amorphous Si3N4 film surface (4.3 NH2/nm² and 4.3 NH/nm²) against amorphous SiO2 film surface (4.1 OH/nm²), initial uptake of HfCl4 after the inhibitor butanal (100 Pa; a layer with a one-molecule gap in each cell wherever it stays), precursor partial pressure 10 Pa
functional: transition-state theory on optB88-vdW//r²SCAN+rVV10 (no better than guessing on published processes)
remark: r2SCAN+rVV10 missed its lab check on sticking probabilities; first steps on ideal surfaces, not a film's selectivity; one patch of a glass that a learned potential made; the slab has a lower form; this approach missed its lab check on selectivity
log10(R_Si3N4/R_SiO2) for uptake at 150 °C: 0.0
log10(R_Si3N4/R_SiO2) for uptake at 250 °C: 0.0
log10(R_Si3N4/R_SiO2) for uptake at 350 °C: 0.1